DFT results

At the r2SCAN+rVV10 level, CsNbSe3 (Cmc21) shows a magnitude of C$_{Q}$(Nb) of 48.4 MHz and a highest nuclear quadrupole resonance frequency of niobium of 8.05 MHz.
At the r2SCAN shifted to the HSE06 gap level, VPdSrO$_{5}$ (P-1) shows a principal index of refraction at λ = 589 nm with vibration direction 12° from c of 3.10, a refractive index at 589 nm in a direction 42° from the a axis of 2.30 and a refractive index n at 15° from [010] (λ = 589 nm) of 2.61.
At the r²SCAN level, Li3Mg5GeSb3 (R3m) shows a hole effective mass in the ab plane of 0.44 m0 and a c-axis hole effective mass of 3.4 m0.
According to r2SCAN + spin-orbit coupling, Ag2Bi2S3Cl2 (P-1) has a spin splitting of the valence band of 0.00 meV, a valence-band linear Rashba/Dresselhaus spin-splitting coefficient of 0.00 eV Å, a spin splitting of the conduction band of 0.00 meV and a spin-splitting strength α in the conduction band of 0.00 eV Å.
According to r²SCAN, GaMo$_{2}$B (P6$_{3}$/mmc) has a λ at the reflectance dip of 580 nm and a R$_{min}$ at the reflectivity dip of 42 %.
At the r²SCAN level, CaBi(BF4)F6 (P21/c) shows a magnitude of C$_{Q}$(Bi) of 129 MHz, a highest nuclear quadrupole resonance frequency of bismuth of 21.3 MHz, an electric field gradient V$_{zz}$ at B of -0.097 ×10²¹ V/m², a η$_{Q}$(B) of 0.93, a magnitude of C$_{Q}$(B) of 0.096 MHz and a highest nuclear quadrupole resonance frequency of boron of 0.054 MHz.
At the r²SCAN level, In$_{2}$Ca$_{5}$Si$_{2}$ (Cmce) shows a ρλ along the worst axis of 64.2 ×10⁻¹⁶ Ω m².
According to r2SCAN+rVV10, C$_{13}$H$_{12}$O$_{2}$ (P-1) has an E$_{form}$ of -0.14 eV atom⁻¹.
At the r2SCAN+U level, MgCoTeO6 (P-31c) shows a number of electrons in occupied 3d states per Co atom of 6.9, a barycentre of the filled part of the Co 3d band referenced to the valence band edge E$_{v}$ of -3.55 eV, a number of electrons in occupied 5s states per Te atom of 0.7, a barycentre of the filled part of the Te 5s band referenced to the valence band edge E$_{v}$ of -9.41 eV, a number of electrons in occupied 5p states per Te atom of 1.2 and a barycentre of the filled part of the Te 5p band referenced to the valence band edge E$_{v}$ of -5.44 eV.
According to r²SCAN, AmRbO$_{2}$ (P6$_{3}$/mmc) has a local magnetic moment on Am of 5.47 μ_B and a local magnetic moment on O of -0.06 μ_B.
According to r2SCAN+rVV10, PdPbBr$_{6}$ (C2/c) has an energy separation between the two highest valence bands of 0.00 eV.
According to HSE, C$_{17}$H$_{14}$FNO$_{3}$ (P2$_{1}$) has a calculated minimum vertical gap between the valence and conduction bands of 5.06 eV and a calculated electronic band gap E$_{g}$ with SOC included of 5.06 eV.